First-principles data

VZrC2 (P4/nmm) | PBEsol | ρ_calc 6.338 g/cc | mean NN distance 2.078 Å | lattice constant a 3.153 Å | unit-cell parameter c 8.757 Å | mean distance d_avg of the 6 nearest atoms from the V site 2.173 Å